Simulation summary

surface reaction NH₃(ads) + F(ads) → NH₂(ads) + HF(ads) on Si-terminated hexagonal MoSi₂(10-11)
functional: r²SCAN+rVV10//rev-vdW-DF2
remark: the same calculation in rev-vdW-DF2 missed its lab check
activation barrier from the separately adsorbed reactants: 1.36 eV

InGaZnO₄ (amorphous, surface OH: 6.9 nm⁻²), band of the O-H stretch of OH bonded to two Zn (the lower in wavenumber of 2 such; one mode per cell), A_cell = 1.2 nm²
functional: PBEsol
remark: not checked against measurements; one small patch, and a learned potential made the glass
infrared intensity (per cell, field normal to the surface): 15 km/mol

N_O in amorphous In-Zn oxide (In:Zn = 1:2)
functional: HSE06 (relaxed in HSE06)
remark: a learned potential made the glass; not checked against measurements, and a related check on crystals missed
standard deviation over sites of the transition level (+1/-1): 0.19 eV
standard deviation over sites of the transition level (+1/0): 0.33 eV
standard deviation over sites of the transition level (0/-1): 0.30 eV
standard deviation over sites of the transition level above valence band (+1/-1): 0.22 eV
standard deviation over sites of the transition level above valence band (+1/0): 0.34 eV
standard deviation over sites of the transition level above valence band (0/-1): 0.32 eV

gas-phase reaction Nb(NEtMe)5 + NH3 → Nb(NH2)(NEtMe)4 + HNEtMe
functional: transition-state theory on ωB97M-V//PBE0-D3(BJ)
remark: not checked against measurements; the barrier from the reactants' complex may be much higher
log10 of the rate per molecule in s⁻¹ under 100 Pa of the co-reactant (200 °C): -2.3
log10 of the rate per molecule in s⁻¹ under 100 Pa of the co-reactant (300 °C): -1.5
log10 of the rate per molecule in s⁻¹ under 100 Pa of the co-reactant (400 °C): -1.0

reaction Ta((CH3)3CN)(CH3NCH2)(N(CH3)2)2* → Ta((CH3)3CN)(N(CH3)2)2* + CH3NCH2* on Al-terminated Al3Ta(110)
functional: harmonic transition-state theory on optB88-vdW//rev-vdW-DF2
remark: the same calculation in rev-vdW-DF2 missed its lab check on barriers; the saddle has no imaginary mode on a rigid slab
log10 of the forward rate constant in s⁻¹ (200 °C): 2.4
log10 of the forward rate constant in s⁻¹ (300 °C): 4.5
log10 of the forward rate constant in s⁻¹ (400 °C): 5.9
log10 of the backward rate constant in s⁻¹ (300 °C, per site at unit coverages): 5.4

gas-phase reaction CH3CH(CH3)NHCCH → CH3CHCH2 + CHCNH2
functional: ωB97M-V//PBE0-D3(BJ)
remark: this method missed its lab check on main-group barriers
activation enthalpy at 298 K (one step): 289.5 kJ/mol

non-crystalline Ga-Zn oxide of metal composition Ga:Zn = 1:5, Zn atom (neighbours O at 1.94, 2.02 and 2.02 Å; nearest metal Zn at 2.73 Å; 1.82 Å from the defect) at an O vacancy (charge +1; the missing O was bonded to 1 Ga and 2 Zn; nearest metals Zn at 1.7 Å, Zn at 1.8 Å, Ga at 2.5 Å, Zn at 2.7 Å and Zn at 2.8 Å)
functional: HSE06 on r²SCAN geometries
remark: not checked against measurements; a learned potential made the glass; the isotropic part lacks core polarization; this form is never the stable one in HSE06
isotropic ⁶⁷Zn hyperfine coupling: 219 MHz
principal ⁶⁷Zn hyperfine value (smallest in size): 207 MHz
principal ⁶⁷Zn hyperfine value (middle in size): 209 MHz
principal ⁶⁷Zn hyperfine value (largest in size): 240 MHz

gaseous CF3C≡CH, name: 3,3,3-trifluoropropyne
functional: CCSD(T)//ωB97X-D3(BJ)
remark: not checked against measurements; the ion is at best metastable
anion vertical detachment energy: 1.05 eV

zinc-blende GaP (F-43m, cubic), germanium substitutional on gallium
functional: HSE06
remark: a lower state may be missing; a charge may not be stable; a further charge may be stable; this method missed its lab check
lowest stable charge: -1 e

the reaction CH3CH(CH3)NCH2* → CH3CH(CH3)NCH* + H* on Ni(111)
functional: rev-vdW-DF2
remark: not checked against measurements
reaction energy (each species adsorbed separately): -0.47 eV

two-atom system of uncharged F and Ga in free space, state: lowest found, energy reference: free atoms
functional: scalar-relativistic MP2
remark: not checked against measurements
interaction energy (0.45 Å apart): 749.7 eV
interaction energy (0.5 Å apart): 545.2 eV
interaction energy (0.6 Å apart): 306.9 eV
interaction energy (0.7 Å apart): 183.1 eV
interaction energy (0.8 Å apart): 111.5 eV
interaction energy (0.9 Å apart): 64.22 eV

surface reaction MoF₆_ads → MoF₅_ads + F_ads on single-crystal Mo(111)
functional: harmonic transition-state theory on RPBE//rev-vdW-DF2
remark: the saddle is mainly another motion than the bond's breaking
log10 of the forward rate constant in s⁻¹ (200 °C): 7.5
log10 of the forward rate constant in s⁻¹ (300 °C): 8.2
log10 of the forward rate constant in s⁻¹ (400 °C): 8.6
log10 of the backward rate constant in s⁻¹ (300 °C, per site at unit coverages): -4.9
log10 of the reaction probability per collision from the gas (300 °C): 0.0

amorphous form of Ga₂O₃, O atom (of a hydroxyl; neighbours Ga at 2.00 Å (which has 6 O), Ga at 2.00 Å (5 O), Ga at 2.32 Å (5 O); H at 1.006 Å; 1.01 Å from the defect) at interstitial H (charge +1; as a hydroxyl; nearest metals Ga at 2.4 Å, Ga at 2.5 Å, Ga at 2.6 Å, Ga at 2.6 Å and Ga at 2.7 Å)
functional: LAK on r²SCAN geometries
remark: such values missed their lab check; a learned potential made the glass
quadrupole coupling C_Q of ¹⁷O: -3.43 MHz
field-gradient asymmetry η: 0.30

the reaction CHOH* → CH* + OH* on Al-terminated θ-CuAl2(001)
functional: r²SCAN+rVV10//rev-vdW-DF2
remark: the same calculation in rev-vdW-DF2 missed its lab check
activation barrier from the adsorbed reactant: 0.44 eV

diamond cubic Si, pair made of tin on a lattice site and zinc on a lattice site, charge -1, spin 1/2, about C3v symmetry, nucleus: Si with 4 Si at 2.35 to 2.36 Å, 5.99 Å from the atom with the most spin, mean of 3 alike
functional: DD-PBE0 on HSE06 geometries
remark: the isotropic part lacks core polarization
isotropic ²⁹Si hyperfine coupling a: -8.09 MHz
axial ²⁹Si hyperfine coupling b (A∥ = a + 2b): -1.74 MHz

the aqueous conversion of [Ni(OH)2(H2O)4] (octahedral, triplet) to [Ni(OH)2(H2O)2] (square planar, triplet), balanced by liquid water
functional: r²SCAN-D4/SMD//B3LYP-D4 with no outer waters
remark: not checked against measurements
standard Gibbs energy change at 25 °C: 11.1 kJ/mol